DFT results

compound & system & method & remark & result \\
\hline
the reaction Ru(cymene)(tmm)* → Ru(CH2C(CH)CH2)(cymene)* + H* on Ru(0001) precovered with 5.0 O per nm² & 1.59 nm² cell, cymene: p-cymene, tmm: trimethylenemethane & harmonic transition-state theory on rev-vdW-DF2 & this method missed its lab check on clean surfaces' barriers; the barrier may be too low, as DFT didn't follow the whole path; may be too fast, as any rise to the separated fragments isn't counted & decadic logarithm of the forward rate coefficient in s⁻¹ at 200 °C 8.9; decadic logarithm of the forward rate coefficient in s⁻¹ at 300 °C 9.7; decadic logarithm of the forward rate coefficient in s⁻¹ at 400 °C 10.2 \\
dissociation of adsorbed Si$_{2}$H$_{6}$ into 2 adsorbed SiH$_{3}$ on the Si-terminated NbSi$_{2}$(10$\bar{1}$2) surface precovered with 5.2 I per nm² & 1.53 nm² surface supercell & optB88-vdW//rev-vdW-DF2 & the same calculation in rev-vdW-DF2 missed its lab check on clean surfaces' barriers; the layer rearranges into a higher form than its reference, and a lower one may exist; any barrier to entering the layer is left out; no saddle, and the path may rise further & highest energy on the proposed pathway, relative to the vapour-phase reactant 1.12 eV \\
amorphous In-Zn-O with In:Zn = 5:1 & O atom (bonded to 2 In and 1 Zn; 3.86 Å from the defect) at an O vacancy (charge 0; the missing O was bonded to 3 In and 1 Zn; nearest metals In at 2.0 Å, In at 2.2 Å, In at 2.5 Å, Zn at 3.3 Å and In at 3.5 Å) & r²SCAN & such values missed their lab check; a learned potential made the glass; it may ionize in a larger cell & C_Q (e²qQ/h) of ¹⁷O 3.88 MHz; electric field gradient asymmetry parameter 0.62 \\
gas-phase complex formed between TaF$_{5}$ and CH$_{3}$C(O)OH before protolysis releases HF and leaves Ta(CH$_{3}$C(O)O)F$_{4}$ & singlet spin state & PBE0-D3(BJ)//ωB97X-D3(BJ) & not checked against measurements & ΔH_298 with respect to the isolated reactants -118.1 kJ/mol \\
the reactant complex of the gas-phase ligand exchange NbH3Cp2 + AlH3 → NbH4Cp + AlH2Cp & singlet & ωB97X-D3(BJ) & - & d(Nb–C) for the bond broken by the reaction 2.37 Å; Nb-C MBO (bond broken on reaction) 2.19; d(Al–H) for the bond broken by the reaction 1.61 Å; Al-H MBO (bond broken on reaction) 0.92; Nb–H separation for the bond created by the reaction 3.42 Å; Mayer bond order (MBO) of the Nb–H bond created during the reaction 0.04 \\
Si(001)-(2×1) with its outermost layer of Ge, otherwise bare & band of the antisymmetric Si-H stretch of SiH2 bonded to two Ge (one mode per cell) at the reacting site before the step SiH2* → SiH* + H* (bridging neighbouring atoms of two dimers in one row (Ge and Ge)), 2.4 nm² supercell & GGA-PBEsol & - & ⟨d⟩ of the stretching bonds 1.508 Å \\
lone Zn adatom at a step of V(110) whose edge runs along a close-packed row & - & transition-state theory on RPBE with PBEsol's prefactor & the same calculation in r2SCAN+rVV10 missed its lab check on barriers; the program warned about an electronic state; the prefactor is assumed, and may be tenfold off & per-path rate constant for interlayer exchange down the step at 25 °C 18000 s⁻¹; per-path rate constant for interlayer exchange down the step at 100 °C 690000 s⁻¹; per-path rate constant for interlayer exchange down the step at 250 °C 4.4e+07 s⁻¹; per-path rate constant for interlayer exchange down the step at 400 °C 4.4e+08 s⁻¹ \\
F⁻-induced Ge-Si bond rupture with NH$_{4}$⁺ present in the Ge(SiH$_{3}$)$_{3}$-SiH$_{3}$ cluster model of SiGe in aqueous media & adduct-free direct pathway, 1 M etchant as a preformed complex, 3 added explicit waters & r²SCAN-D4/SMD//B3LYP-D4 & this method missed its lab check; a lower path may exist; ωB97M-V's barriers for Ge and SiGe are far above those from measured etch rates & activation free energy at 25 °C (largest rise from the reactants or any earlier minimum) 198.0 kJ/mol; log10 of the Eyring rate constant per bond (s⁻¹) at 25 °C and 1 M preassociated etchant -21.9 \\
MgO (magnesium oxide) & complex of a sodium-on-magnesium substitution and a titanium-on-magnesium substitution (NaMg–TiMg), charge -1, spin 1, about C2v symmetry, nucleus: Na with 6 O at 2.21 to 2.23 Å, part of the defect, 2.96 Å from the atom with the most spin & HSE & - & sodium-23 electric quadrupole coupling constant eQV_zz/h 0.38 MHz; net spin within the atom's Voronoi cell 0.003 electrons \\
a bilayer of ZrSSe (S-Zr-Se from the bottom) on ZrSe2 in AbC AbC stacking & sites lettered from the bottom, anions in capitals, strained to a common lattice & rev-vdW-DF2 & not checked against measurements; sensitive to the choice of valence shells & spacing of the atomic planes bounding the van der Waals gap 2.947 Å \\
CF$_{4}$* → CF$_{3}$* + F* on Co(0001) & - & r²SCAN+rVV10//rev-vdW-DF2 & the same calculation in rev-vdW-DF2 missed its lab check & forward activation barrier from the adsorbed reactant 1.45 eV; energy of the activated complex relative to the reactant in the gas phase 1.24 eV \\
bare Al(111) surface & band of the skeletal bend at C bonded to three C and Ru (the lower in wavenumber of 2 such; 2 modes per cell) at the reacting site after the step Ru(dmbd)(CO)3 → Ru(dmbd)(CO)2* + CO* (dmbd = 2,3-dimethylbutadiene), 1.1 nm² supercell & r²SCAN+rVV10 & such values missed their lab check in r2SCAN+rVV10; the product may have lower forms & intensity-weighted harmonic frequency ΣI_iω_i/ΣI_i 416 cm⁻¹; harmonic wavenumber with deuterium substituted for hydrogen 373 cm⁻¹ \\